Relaxed structures from a DFT study of these cases:
- TiI4 adsorbed on a full inhibitor layer of (dimethylamino)trimethylsilane (bound by SiMe3(NMe2) + H* → SiC3H9* + C2H7N; 2.8 per nm²) on amorphous SiO2 with 4.1 OH per nm²
- the reaction O-H* + TiI4 → O-TiI3* + HI at a full inhibitor layer of (dimethylamino)trimethylsilane (bound by SiMe3(NMe2) + H* → SiC3H9* + C2H7N; 2.8 per nm²) on amorphous SiO2 with 4.1 OH per nm²
- the reaction O-[C3H9Si]* + TiI4 → O-TiI3* + [C3H9Si]I at a full inhibitor layer of (dimethylamino)trimethylsilane (bound by SiMe3(NMe2) + H* → SiC3H9* + C2H7N; 2.8 per nm²) on amorphous SiO2 with 4.1 OH per nm²
- TiI4 adsorbed on a full inhibitor layer of (dimethylamino)trimethylsilane (bound by SiMe3(NMe2) + H* → SiC3H9* + C2H7N; 2.8 per nm²), less one molecule per cell, on amorphous SiO2 with 4.1 OH per nm²
- the reaction O-H* + TiI4 → O-TiI3* + HI at a full inhibitor layer of (dimethylamino)trimethylsilane (bound by SiMe3(NMe2) + H* → SiC3H9* + C2H7N; 2.8 per nm²), less one molecule per cell, on amorphous SiO2 with 4.1 OH per nm²
- the reaction O-[C3H9Si]* + TiI4 → O-TiI3* + [C3H9Si]I at a full inhibitor layer of (dimethylamino)trimethylsilane (bound by SiMe3(NMe2) + H* → SiC3H9* + C2H7N; 2.8 per nm²), less one molecule per cell, on amorphous SiO2 with 4.1 OH per nm²

They can include metastable forms and reference structures, such as a clean host or a free molecule. Learned potentials proposed many of the starting structures, and made any amorphous part.

A slab (C12H44I4O60Si33Ti), relaxed in r2SCAN+rVV10 with the first 34 atoms held:
154
Lattice="12.0481 0 0 -0.1842 12.0409 0 0 0 32.5" pbc="T T F"
H 6.495 8.504 6
H 1.397 2.37 6.221
H 5.891 4.253 6.189
H 11.44 11.547 6.236
O 0.269 11.591 6.618
O 0.771 2.226 6.933
O 8.161 3.645 7.092
H 10.633 4.226 7.212
Si 6.606 3.958 7.436
Si 6.571 8.685 7.449
Si 0.771 0.764 7.654
O 7.192 10.182 7.744
H 2.94 4.14 7.884
Si 9.444 3.98 8.027
O 5.941 2.668 8.148
O 7.549 7.546 8.092
O 5.076 8.57 8.086
O 2.237 0.405 8.21
O 6.488 5.182 8.481
O 9.145 0.083 8.704
O 11.695 0.874 8.784
O 9.067 5.368 8.81
O 3.884 10.753 8.875
O 9.703 2.679 8.951
Si 7.654 6.183 8.968
Si 7.948 10.878 9.001
Si 3.326 0.06 9.347
Si 10.2 1.178 9.301
Si 4.285 9.267 9.312
O 8.806 9.659 9.647
O 2.968 8.441 9.835
O 6.863 11.426 10.101
O 5.329 9.28 10.562
O 2.308 11.819 10.685
Si 3.008 4.298 9.329
O 3.024 5.894 9.455
O 4.472 1.161 9.663
Si 5.358 2.517 9.658
O 4.373 3.741 9.99
O 1.795 3.604 10.154
O 7.294 6.458 10.513
Si 2.857 7.018 10.571
O 6.548 2.644 10.76
O 10.335 1.095 10.909
Si 9.213 9.488 11.212
O 1.416 6.772 11.275
O 10.687 10.04 11.504
O 11.748 3.248 11.583
O 4.145 7.03 11.575
Si 1.316 3.313 11.678
O 9.021 7.968 11.7
Si 7.111 11.477 11.719
O 9.051 3.175 11.772
Si 10.456 2.351 11.941
Si 7.687 7.081 11.938
Si 4.982 8.395 11.913
Si 7.602 2.464 11.973
Si 2 0.294 12.128
O 7.896 0.879 12.071
O 8.199 10.37 12.096
O 1.997 1.927 12.216
O 0.306 11.858 12.373
O 6.423 7.965 12.522
O 1.73 4.571 12.647
Si 1.186 6.111 12.747
Si 11.394 10.65 12.824
O 5.909 11.221 12.78
O 4.007 9.238 12.882
O 8.005 5.956 13.036
O 2.746 11.595 13.233
O 11.729 6.097 13.35
O 10.692 1.84 13.448
O 7.059 2.872 13.445
O 0.234 9.406 13.36
O 1.945 7.2 13.7
Si 3.359 10.271 13.946
O 10.337 11.296 13.894
Si 1.142 8.484 14.34
Si 5.916 11.328 14.423
Si 10.196 0.744 14.53
Si 8.338 6.172 14.62
H 4.925 4.724 14.71
O 9.722 7.017 14.74
H 6.673 7.641 14.728
O 6.073 0.85 14.815
O 8.644 1.133 14.824
Si 7.249 1.951 14.784
H 4.157 3.132 14.77
Si 11.251 6.533 14.865
O 2.287 9.485 14.876
O 4.508 10.746 14.954
H 1.948 0.698 15.096
O 7.097 10.518 15.147
O 7.104 6.992 15.296
C 4.449 3.997 15.373
O 8.647 4.817 15.4
O 0.102 7.813 15.377
H 1.436 2.301 15.614
H 7.975 4.187 15.717
H 3.532 4.45 15.761
O 10.94 0.869 15.939
O 11.498 5.333 15.892
C 1.676 1.295 15.969
O 7.008 2.905 16.073
H -0.047 10.218 16.077
H 9.727 9.637 16.2
H 2.563 1.356 16.601
Si 5.586 3.511 16.76
H 8.815 8.241 16.757
Si 7.406 10.26 16.78
Si 0.234 0.524 16.854
C 8.981 9.303 16.923
H 5.801 8.38 17.023
C 0.237 10.723 17
H 6.505 5.776 17.235
H 1.267 10.444 17.233
H 4.687 1.259 17.293
H 8.691 0.379 17.363
H 10.15 3.071 17.409
H 1.458 3.597 17.4
H 6.939 0.513 17.529
Si 11.544 5.133 17.54
C 5.972 9.333 17.526
H 5.046 9.912 17.486
H 1.936 5.283 17.591
C 7.605 11.887 17.67
C 4.854 2.189 17.841
C 6.085 4.953 17.816
H 11.641 10.326 17.787
C 1.22 4.525 17.92
H 9.227 4.487 17.9
H 9.399 9.433 17.925
C 10.179 3.969 18.028
H -0.061 7.525 18.079
H 3.893 2.526 18.241
H 10.27 7.145 18.221
H 5.204 5.336 18.341
C 11.276 6.762 18.402
C 12.024 1.179 18.574
H 6.811 4.649 18.573
H 6.186 9.117 18.577
H 5.51 1.975 18.688
H 0.039 2.26 18.66
H 7.683 11.684 18.743
H 11.046 0.865 18.951
H 1.373 4.365 18.991
H 10.262 3.666 19.075
H 0.735 0.742 19.23
H 11.389 6.63 19.482
I 3.032 7.554 19.619
I 3.413 11.606 20.044
I 11.868 9.781 21.045
Ti 2.35 9.531 21.055
I 3.185 9.211 23.435

A slab (C12H44I4O60Si33Ti), relaxed in r2SCAN+rVV10 with the first 34 atoms held:
154
Lattice="12.0481 0 0 -0.1842 12.0409 0 0 0 32.5" pbc="T T F"
H 6.495 8.504 6
H 1.397 2.37 6.221
H 5.891 4.253 6.189
H 11.44 11.547 6.236
O 0.269 11.591 6.618
O 0.771 2.226 6.933
O 8.161 3.645 7.092
H 10.633 4.226 7.212
Si 6.606 3.958 7.436
Si 6.571 8.685 7.449
Si 0.771 0.764 7.654
O 7.192 10.182 7.744
H 2.94 4.14 7.884
Si 9.444 3.98 8.027
O 5.941 2.668 8.148
O 7.549 7.546 8.092
O 5.076 8.57 8.086
O 2.237 0.405 8.21
O 6.488 5.182 8.481
O 9.145 0.083 8.704
O 11.695 0.874 8.784
O 9.067 5.368 8.81
O 3.884 10.753 8.875
O 9.703 2.679 8.951
Si 7.654 6.183 8.968
Si 7.948 10.878 9.001
Si 3.326 0.06 9.347
Si 10.2 1.178 9.301
Si 4.285 9.267 9.312
O 8.806 9.659 9.647
O 2.968 8.441 9.835
O 6.863 11.426 10.101
O 5.329 9.28 10.562
O 2.308 11.819 10.685
Si 3.006 4.299 9.329
O 3.017 5.896 9.458
O 4.471 1.162 9.663
Si 5.357 2.519 9.658
O 4.371 3.743 9.989
O 1.792 3.607 10.154
O 7.3 6.46 10.515
Si 2.854 7.02 10.575
O 6.543 2.647 10.763
O 10.333 1.097 10.909
Si 9.212 9.49 11.213
O 1.414 6.777 11.284
O 10.685 10.049 11.496
O 11.747 3.252 11.584
O 4.144 7.03 11.575
Si 1.315 3.317 11.679
O 9.022 7.972 11.707
Si 7.11 11.477 11.718
O 9.047 3.177 11.771
Si 10.453 2.355 11.939
Si 7.689 7.079 11.943
Si 4.981 8.394 11.913
Si 7.598 2.465 11.976
Si 2.002 0.301 12.126
O 7.89 0.881 12.071
O 8.201 10.373 12.097
O 2.002 1.933 12.215
O 0.306 11.873 12.367
O 6.421 7.959 12.526
O 1.729 4.574 12.649
Si 1.184 6.113 12.756
Si 11.398 10.66 12.812
O 5.907 11.213 12.773
O 4.001 9.237 12.878
O 8.009 5.95 13.036
O 2.748 11.602 13.231
O 0.251 9.417 13.329
O 10.69 1.844 13.444
O 11.73 6.093 13.366
O 7.056 2.868 13.451
O 1.94 7.205 13.711
Si 3.358 10.274 13.942
O 10.349 11.297 13.895
Si 1.138 8.499 14.329
Si 5.918 11.316 14.416
Si 10.197 0.745 14.524
Si 8.341 6.13 14.626
O 6.072 0.838 14.807
O 8.641 1.117 14.813
Si 7.249 1.937 14.782
H 4.136 3.037 14.811
H 4.891 4.636 14.767
O 9.714 6.988 14.76
H 6.643 7.556 14.754
Si 11.256 6.547 14.879
O 2.28 9.499 14.874
O 4.51 10.739 14.95
H 1.929 0.71 15.069
O 7.101 10.506 15.136
O 7.093 6.916 15.318
C 4.42 3.898 15.422
O 8.665 4.764 15.384
O 0.077 7.857 15.36
H 1.436 2.315 15.601
H 7.989 4.157 15.734
H 3.501 4.339 15.816
O 10.934 0.889 15.935
C 1.671 1.305 15.948
O 11.553 5.384 15.937
O 7.008 2.868 16.087
H -0.097 10.235 16.118
H 9.676 9.459 16.168
H 2.566 1.357 16.57
Si 0.228 0.553 16.847
Si 5.571 3.41 16.798
H 8.714 8.147 16.848
Si 7.401 10.235 16.769
C 8.933 9.211 16.929
H 5.682 8.459 16.957
C 0.204 10.752 17.028
H 8.799 0.291 17.347
H 4.71 1.13 17.301
H 6.473 5.672 17.292
H 1.231 10.456 17.256
H 1.53 3.664 17.41
H 7.057 0.524 17.51
C 5.922 9.372 17.504
H 5.036 10.011 17.509
H 10.161 3.289 17.582
Si 11.666 5.268 17.591
H 2.061 5.327 17.672
C 7.684 11.851 17.654
H 11.607 10.381 17.827
C 4.874 2.052 17.863
C 6.063 4.841 17.87
H 9.38 9.398 17.909
C 1.314 4.581 17.959
H 9.319 4.771 18.017
H 10.622 7.459 18.131
H 0.329 7.597 18.077
C 10.246 4.21 18.162
H 3.914 2.373 18.279
H 5.198 5.216 18.425
C 11.554 6.95 18.384
H 6.14 9.088 18.538
C -0.014 1.257 18.551
H 0.057 2.341 18.6
H 6.81 4.519 18.6
H 5.538 1.83 18.702
H 7.75 11.646 18.727
H 11.054 0.966 18.94
H 1.443 4.378 19.025
H 0.744 0.838 19.219
H 10.325 3.95 19.221
H 11.587 6.848 19.473
I 8.027 7.015 20.377
I 10.413 10.329 20.905
I 6.318 10.595 21.566
Ti 8.367 9.101 21.782
I 8.722 8.458 24.215

A slab (C12H44I4O60Si33Ti), relaxed in r2SCAN+rVV10 with the first 34 atoms held:
154
Lattice="12.0481 0 0 -0.1842 12.0409 0 0 0 32.5" pbc="T T F"
H 6.495 8.504 6
H 1.397 2.37 6.221
H 5.891 4.253 6.189
H 11.44 11.547 6.236
O 0.269 11.591 6.618
O 0.771 2.226 6.933
O 8.161 3.645 7.092
H 10.633 4.226 7.212
Si 6.606 3.958 7.436
Si 6.571 8.685 7.449
Si 0.771 0.764 7.654
O 7.192 10.182 7.744
H 2.94 4.14 7.884
Si 9.444 3.98 8.027
O 5.941 2.668 8.148
O 7.549 7.546 8.092
O 5.076 8.57 8.086
O 2.237 0.405 8.21
O 6.488 5.182 8.481
O 9.145 0.083 8.704
O 11.695 0.874 8.784
O 9.067 5.368 8.81
O 3.884 10.753 8.875
O 9.703 2.679 8.951
Si 7.654 6.183 8.968
Si 7.948 10.878 9.001
Si 3.326 0.06 9.347
Si 10.2 1.178 9.301
Si 4.285 9.267 9.312
O 8.806 9.659 9.647
O 2.968 8.441 9.835
O 6.863 11.426 10.101
O 5.329 9.28 10.562
O 2.308 11.819 10.685
Si 3.009 4.297 9.329
O 3.025 5.894 9.454
O 4.473 1.161 9.663
Si 5.359 2.517 9.659
O 4.372 3.74 9.993
O 1.794 3.603 10.152
O 7.292 6.461 10.512
Si 2.858 7.018 10.571
O 6.547 2.644 10.762
O 10.335 1.096 10.909
Si 9.213 9.488 11.213
O 1.416 6.769 11.274
O 10.687 10.04 11.503
O 11.748 3.249 11.583
O 4.147 7.029 11.574
Si 1.316 3.312 11.677
O 9.023 7.968 11.701
Si 7.11 11.478 11.719
O 9.05 3.176 11.774
Si 10.456 2.352 11.942
Si 7.688 7.081 11.938
Si 4.982 8.395 11.914
Si 7.601 2.464 11.975
Si 2 0.294 12.129
O 7.896 0.88 12.072
O 8.198 10.369 12.096
O 1.998 1.927 12.216
O 0.306 11.858 12.373
O 6.423 7.961 12.525
O 1.733 4.57 12.646
Si 1.189 6.11 12.747
Si 11.395 10.649 12.824
O 5.908 11.224 12.78
O 4.007 9.239 12.881
O 8.009 5.95 13.028
O 2.744 11.596 13.235
O 10.695 1.84 13.447
O 7.054 2.869 13.448
O 11.734 6.089 13.353
O 0.235 9.405 13.36
O 1.948 7.199 13.701
Si 3.359 10.271 13.947
O 10.337 11.294 13.895
Si 1.143 8.482 14.339
Si 5.915 11.329 14.424
Si 10.199 0.743 14.529
Si 8.352 6.14 14.612
O 9.724 7.002 14.744
O 6.072 0.85 14.821
O 8.646 1.128 14.823
Si 7.251 1.948 14.787
H 4.17 3.232 14.821
H 4.967 4.812 14.792
H 6.654 7.567 14.754
Si 11.257 6.527 14.869
O 2.288 9.483 14.877
O 4.507 10.747 14.955
O 7.096 10.516 15.145
H 2.003 0.68 15.163
O 7.109 6.927 15.312
C 4.488 4.074 15.442
O 8.687 4.771 15.359
O 0.102 7.812 15.376
H 1.472 2.283 15.665
H 8.018 4.158 15.712
O 10.949 0.871 15.935
H 3.587 4.533 15.859
O 11.514 5.33 15.897
C 1.695 1.275 16.026
O 7.027 2.898 16.08
H -0.068 10.209 16.07
H 9.724 9.636 16.202
H 2.554 1.334 16.696
H 8.81 8.233 16.74
Si 5.632 3.528 16.8
Si 7.4 10.25 16.777
Si 0.225 0.507 16.868
C 8.976 9.293 16.919
H 5.827 8.347 17.028
C 0.216 10.703 16.998
H 1.246 10.419 17.228
H 4.684 1.29 17.29
H 6.618 5.754 17.325
H 8.663 0.383 17.357
H 10.144 3.075 17.409
H 1.437 3.559 17.443
H 5.032 9.876 17.439
Si 11.548 5.128 17.546
C 5.967 9.315 17.514
H 6.911 0.485 17.551
H 1.944 5.239 17.608
C 7.591 11.873 17.676
H 11.619 10.301 17.781
C 4.874 2.202 17.859
C 1.211 4.5 17.944
H 9.224 4.495 17.899
C 6.185 4.926 17.888
H 9.39 9.413 17.924
C 10.173 3.973 18.029
H -0.048 7.52 18.07
H 10.282 7.149 18.225
H 3.923 2.554 18.269
H 5.324 5.316 18.439
C 11.288 6.762 18.402
C 11.986 1.147 18.59
H 6.913 4.578 18.624
H 6.159 9.126 18.574
H 5.528 1.956 18.698
H 0.022 2.226 18.693
H 7.69 11.665 18.746
H 10.991 0.85 18.936
H 1.352 4.358 19.019
H 10.253 3.669 19.075
H 0.669 0.685 19.26
H 11.407 6.637 19.482
I 3.056 7.564 19.504
I 3.448 11.607 20.03
Ti 2.406 9.504 21.005
I -0.126 9.751 21.055
I 3.299 9.118 23.355

A slab (C12H44I4O60Si33Ti), relaxed in r2SCAN+rVV10 with the first 34 atoms held:
154
Lattice="12.0481 0 0 -0.1842 12.0409 0 0 0 32.5" pbc="T T F"
H 6.495 8.504 6
H 1.397 2.37 6.221
H 5.891 4.253 6.189
H 11.44 11.547 6.236
O 0.269 11.591 6.618
O 0.771 2.226 6.933
O 8.161 3.645 7.092
H 10.633 4.226 7.212
Si 6.606 3.958 7.436
Si 6.571 8.685 7.449
Si 0.771 0.764 7.654
O 7.192 10.182 7.744
H 2.94 4.14 7.884
Si 9.444 3.98 8.027
O 5.941 2.668 8.148
O 7.549 7.546 8.092
O 5.076 8.57 8.086
O 2.237 0.405 8.21
O 6.488 5.182 8.481
O 9.145 0.083 8.704
O 11.695 0.874 8.784
O 9.067 5.368 8.81
O 3.884 10.753 8.875
O 9.703 2.679 8.951
Si 7.654 6.183 8.968
Si 7.948 10.878 9.001
Si 3.326 0.06 9.347
Si 10.2 1.178 9.301
Si 4.285 9.267 9.312
O 8.806 9.659 9.647
O 2.968 8.441 9.835
O 6.863 11.426 10.101
O 5.329 9.28 10.562
O 2.308 11.819 10.685
Si 2.993 4.311 9.327
O 2.957 5.904 9.463
O 4.462 1.173 9.663
Si 5.344 2.53 9.651
O 4.366 3.762 9.983
O 1.786 3.603 10.146
O 7.39 6.425 10.566
Si 2.825 7.027 10.59
O 6.549 2.664 10.733
O 10.321 1.107 10.914
Si 9.238 9.49 11.208
O 1.396 6.77 11.341
O 10.719 10.061 11.446
O 4.147 7.022 11.543
O 11.759 3.264 11.585
Si 1.334 3.331 11.68
Si 7.13 11.472 11.696
O 9.042 3.193 11.784
O 9.041 7.986 11.763
Si 10.461 2.373 11.925
Si 4.971 8.394 11.902
Si 7.576 2.481 11.962
Si 7.695 7.103 12.016
Si 2.03 0.327 12.13
O 7.848 0.896 12.09
O 8.262 10.417 12.078
O 2.04 1.959 12.209
O 0.309 11.959 12.346
O 6.421 8.002 12.492
O 1.756 4.579 12.655
O 5.901 11.091 12.663
Si 1.217 6.115 12.838
O 3.935 9.238 12.807
Si 11.383 10.747 12.756
O 2.772 11.636 13.246
O 7.93 6.078 13.257
O 0.265 9.544 13.313
O 7.006 2.955 13.404
O 10.662 1.94 13.463
O 11.858 5.968 13.657
O 1.927 7.306 13.704
H 5.786 4.9 13.763
O 10.268 11.402 13.757
Si 3.402 10.286 13.911
H 9.469 3.911 14.052
H 4.243 2.488 14.195
Si 1.147 8.62 14.298
Si 5.991 11.264 14.291
O 6.079 0.797 14.52
Si 10.114 0.802 14.49
I 4.717 5.747 14.635
Si 7.136 1.994 14.738
Si 8.582 5.841 14.738
O 8.592 1.279 14.811
O 9.103 4.308 14.849
O 9.797 6.903 14.858
O 2.323 9.553 14.869
O 4.626 10.643 14.884
O 7.283 10.623 14.97
H 3.201 1.426 15.122
Si 11.362 6.628 15.094
C 3.755 2.365 15.161
H 3.04 3.179 15.261
O 0.085 8.041 15.354
H 0.905 2.723 15.451
H 10.049 10.129 15.689
H 1.554 11.789 15.686
O 10.842 0.777 15.899
O 6.522 2.718 16.04
O 7.711 6.078 16.115
H 2.505 6.81 16.259
H 9.477 8.589 16.311
O 11.628 5.8 16.447
C 0.668 2.69 16.518
H 2.498 5.056 16.507
C 9.474 9.66 16.487
Si 4.964 2.325 16.589
Si 7.773 10.383 16.554
H 11.931 3.426 16.698
H 6.378 8.354 16.728
H 0.54 10.718 16.653
C 1.065 11.677 16.654
H 4.792 11.839 16.924
Si 0.042 1.006 16.954
C 2.34 6.017 16.993
H 1.56 2.99 17.068
C 6.475 9.286 17.292
H 5.494 9.766 17.276
H 9.033 0.416 17.356
H 7.291 0.632 17.369
H 9.989 9.857 17.429
H 1.846 11.613 17.412
C 4.824 0.704 17.504
C 7.902 11.956 17.544
H 4.555 4.563 17.556
Si 0.64 6.196 17.7
H 3.097 6.14 17.77
H 3.787 0.689 17.855
C 4.513 3.538 17.904
Ti 7.685 5.911 17.922
H 1.431 8.509 17.947
H 11.727 8.517 17.874
H 3.49 3.345 18.24
C 0.533 7.979 18.279
H 6.705 9.049 18.33
H 5.452 0.674 18.396
I 8.513 3.598 18.571
H 7.87 11.683 18.605
C 11.473 0.882 18.703
H 5.165 3.434 18.772
H 10.687 1.602 18.932
H 0.612 3.996 18.871
H 10.904 11.922 18.915
C 0.344 5.023 19.114
I 9.317 7.387 19.224
H 0.253 1.065 19.394
H 11.35 5.027 19.441
I 5.606 6.459 19.367
H 0.488 8.04 19.368
H 0.959 5.338 19.963

A slab (C12H43I3O60Si33Ti), relaxed in r2SCAN+rVV10 with the first 34 atoms held:
152
Lattice="12.0481 0 0 -0.1842 12.0409 0 0 0 32.5" pbc="T T F"
H 6.495 8.504 6
H 1.397 2.37 6.221
H 5.891 4.253 6.189
H 11.44 11.547 6.236
O 0.269 11.591 6.618
O 0.771 2.226 6.933
O 8.161 3.645 7.092
H 10.633 4.226 7.212
Si 6.606 3.958 7.436
Si 6.571 8.685 7.449
Si 0.771 0.764 7.654
O 7.192 10.182 7.744
H 2.94 4.14 7.884
Si 9.444 3.98 8.027
O 5.941 2.668 8.148
O 7.549 7.546 8.092
O 5.076 8.57 8.086
O 2.237 0.405 8.21
O 6.488 5.182 8.481
O 9.145 0.083 8.704
O 11.695 0.874 8.784
O 9.067 5.368 8.81
O 3.884 10.753 8.875
O 9.703 2.679 8.951
Si 7.654 6.183 8.968
Si 7.948 10.878 9.001
Si 3.326 0.06 9.347
Si 10.2 1.178 9.301
Si 4.285 9.267 9.312
O 8.806 9.659 9.647
O 2.968 8.441 9.835
O 6.863 11.426 10.101
O 5.329 9.28 10.562
O 2.308 11.819 10.685
Si 3.014 4.324 9.323
O 3.021 5.916 9.464
Si 5.345 2.521 9.646
O 4.463 1.168 9.66
O 4.369 3.75 9.987
O 1.787 3.652 10.137
O 7.399 6.42 10.577
Si 2.826 7.031 10.588
O 6.564 2.646 10.701
O 10.338 1.11 10.91
Si 9.202 9.49 11.22
O 1.367 6.779 11.275
O 10.671 10.099 11.438
O 11.761 3.29 11.55
O 4.102 7.045 11.605
O 9.058 3.218 11.702
Si 1.33 3.37 11.664
Si 7.12 11.495 11.697
O 9.022 7.987 11.788
Si 10.464 2.4 11.89
Si 7.609 2.488 11.913
Si 4.962 8.409 11.917
Si 7.688 7.079 12.048
Si 2.012 0.364 12.109
O 7.9 0.904 12.057
O 8.203 10.393 12.092
O 2.046 1.997 12.183
O 0.28 12.025 12.293
O 6.392 7.962 12.517
O 1.719 4.624 12.648
Si 11.375 10.798 12.715
O 5.862 11.203 12.658
Si 1.154 6.158 12.775
O 3.955 9.288 12.827
O 0.308 9.61 13.211
O 2.734 11.685 13.246
O 7.056 2.967 13.345
O 7.947 6.079 13.309
O 10.649 1.996 13.44
O 11.755 6.054 13.524
O 1.87 7.331 13.66
O 10.29 11.438 13.753
H 4.193 2.676 13.869
Si 3.375 10.34 13.908
H 9.631 3.864 14.131
H 4.754 4.318 14.189
Si 1.106 8.665 14.239
Si 5.945 11.363 14.291
Si 10.144 0.843 14.475
O 6.076 0.894 14.555
C 4.198 3.475 14.612
Si 7.202 2.051 14.695
O 8.611 1.257 14.801
H 3.167 3.793 14.753
Si 8.544 5.724 14.794
O 2.282 9.587 14.842
H 1.494 2.12 14.935
O 9.083 4.19 14.852
O 7.223 10.659 14.935
O 4.574 10.751 14.889
Si 11.393 6.627 15.041
O 9.792 6.728 15.071
O -0.032 8.125 15.239
H 0.422 3.348 15.633
O 10.908 0.874 15.867
C 1.097 2.522 15.872
H 3.12 5.778 15.871
H 10.07 10.438 15.915
O 6.652 2.878 15.956
H 2.808 7.508 16.014
O 7.559 5.874 16.102
H 9.514 8.776 16.065
H 1.439 11.366 16.085
Si 4.991 2.949 16.214
O 0.009 5.781 16.241
H 4.128 0.577 16.309
H 1.935 2.94 16.427
C 9.43 9.773 16.49
Si 7.689 10.388 16.518
C 2.795 6.562 16.553
H 6.423 8.264 16.606
Si 0.178 1.206 16.807
C 4.302 1.404 16.994
C 0.946 11.669 17.007
H 5.2 5.205 17.149
C 6.458 9.184 17.195
H 5.453 9.614 17.19
H 8.686 0.542 17.335
H 3.54 6.663 17.347
H 0.269 10.862 17.299
H 6.927 0.497 17.39
Si 1.151 6.28 17.382
H 3.356 1.651 17.48
C 4.814 4.246 17.507
H 9.819 9.743 17.51
C 7.643 11.943 17.54
H 0.018 8.502 17.716
H 4.971 1.06 17.788
H 3.783 4.436 17.801
H 1.716 11.749 17.777
Ti 7.573 5.682 17.934
C 0.774 7.911 18.23
H 1.692 8.506 18.241
H 6.701 8.928 18.226
H 1.482 3.966 18.281
H 11.136 2.743 18.414
H 5.342 3.934 18.407
C 11.631 1.773 18.468
H 7.677 11.664 18.598
C 1.218 4.947 18.674
I 9.598 6.976 18.748
I 8.249 3.384 18.822
H 10.92 1.053 18.882
H 0.414 1.858 19.172
H 0.248 4.854 19.169
H 0.46 7.773 19.266
H 1.953 5.218 19.437
I 5.898 6.616 19.741

A slab (C12H44O60Si33), relaxed in r2SCAN+rVV10 with the first 34 atoms held:
149
Lattice="12.0481 0 0 -0.1842 12.0409 0 0 0 27.5" pbc="T T F"
H 6.495 8.504 6
H 1.397 2.37 6.221
H 5.891 4.253 6.189
H 11.44 11.547 6.235
O 0.269 11.591 6.618
O 0.771 2.226 6.933
O 8.161 3.645 7.092
H 10.633 4.226 7.212
Si 6.606 3.958 7.436
Si 6.571 8.685 7.449
Si 0.771 0.764 7.654
O 7.192 10.182 7.743
H 2.94 4.14 7.884
Si 9.444 3.98 8.027
O 5.941 2.668 8.148
O 7.549 7.546 8.092
O 5.076 8.57 8.086
O 2.237 0.405 8.21
O 6.488 5.182 8.481
O 9.145 0.083 8.704
O 11.695 0.874 8.784
O 9.067 5.368 8.81
O 3.884 10.753 8.875
O 9.703 2.679 8.951
Si 7.654 6.183 8.968
Si 7.948 10.878 9
Si 3.326 0.06 9.347
Si 10.2 1.178 9.301
Si 4.285 9.267 9.312
O 8.806 9.659 9.647
O 2.968 8.441 9.835
O 6.863 11.426 10.101
O 5.329 9.28 10.562
O 2.308 11.819 10.685
Si 3.035 4.311 9.328
O 3.082 5.905 9.469
O 4.478 1.155 9.662
Si 5.369 2.504 9.666
O 4.387 3.73 9.998
O 1.801 3.65 10.143
O 7.302 6.457 10.521
Si 2.87 7.027 10.581
O 6.547 2.604 10.795
O 10.321 1.071 10.9
Si 9.201 9.455 11.21
O 1.419 6.783 11.257
O 11.726 3.269 11.504
O 10.675 10.015 11.465
O 4.123 7.064 11.621
Si 1.293 3.349 11.653
O 9.016 7.941 11.722
Si 7.108 11.441 11.724
O 9.053 3.139 11.823
Si 10.486 2.324 11.907
Si 4.964 8.433 11.938
Si 7.596 2.395 12.011
Si 7.654 7.088 11.965
Si 1.956 0.329 12.099
O 7.935 0.827 12.082
O 8.187 10.328 12.099
O 1.965 1.96 12.183
O 0.252 11.9 12.257
O 6.407 7.99 12.516
O 1.674 4.594 12.648
Si 1.159 6.145 12.729
Si 11.404 10.662 12.751
O 5.914 11.209 12.794
O 3.978 9.308 12.88
O 7.923 5.955 13.066
O 0.312 9.453 13.24
O 2.645 11.647 13.247
O 11.683 6.183 13.28
O 10.78 1.836 13.399
O 7.103 2.766 13.509
H 9.374 3.865 13.515
O 1.908 7.215 13.718
O 10.368 11.286 13.849
Si 3.3 10.338 13.938
Si 1.117 8.534 14.299
O 9.398 4.224 14.41
Si 5.924 11.224 14.447
Si 10.359 0.743 14.512
Si 8.61 5.639 14.502
H 4.116 3.2 14.753
H 5.167 4.622 14.807
Si 11.287 6.549 14.839
O 6.334 0.696 14.921
O 8.843 1.146 14.939
Si 7.406 1.893 14.877
O 9.696 6.801 14.856
O 2.248 9.526 14.883
O 4.42 10.886 14.934
H 5.625 7.327 14.956
O 6.886 10.15 15.159
O -0.011 7.942 15.294
C 4.541 3.963 15.412
O 7.54 5.558 15.704
H 4.268 8.233 15.656
O 11.33 0.864 15.777
H 3.716 4.568 15.796
O 11.801 5.395 15.813
C 5.263 7.834 15.852
H 7.447 4.633 15.99
O 7.063 2.835 16.149
Si 6.452 9.14 16.446
H 10.884 9.837 16.401
H 8.774 8.209 16.466
H 5.167 7.068 16.626
H 4.418 0.98 16.721
H 0.519 2.769 16.826
Si 5.536 3.203 16.795
H 2.075 3.582 16.771
H 1.521 11.162 16.817
H 9.406 10.667 16.871
C 10.453 10.512 17.142
Si 11.524 0.093 17.241
H 2.254 6.59 17.159
C 7.966 8.352 17.18
C 1.141 3.508 17.333
H 1.853 0.778 17.41
Si 0.261 5.141 17.368
C 4.732 1.683 17.493
H 4.694 10.575 17.518
C 1.111 11.889 17.523
H 7.692 7.366 17.56
H 6.316 5.329 17.844
C 5.67 10.174 17.789
C 1.427 6.506 17.871
H 0.927 7.476 17.915
H 8.342 8.946 18.013
H 3.846 1.979 18.063
H 10.087 4.343 18.096
H 10.468 9.995 18.105
H 6.324 11.009 18.055
H 5.4 1.159 18.179
C 5.856 4.401 18.183
H 9.681 1.343 18.29
H 1.376 3.14 18.334
C 10.787 5.108 18.441
H 10.27 6.071 18.402
H 1.295 11.51 18.532
C 10.721 1.137 18.559
H 11.221 2.093 18.711
H 4.908 4.653 18.667
H 5.55 9.56 18.686
H 6.505 3.953 18.94
H 1.858 6.304 18.856
H 10.717 0.605 19.514
H 11.026 4.9 19.487
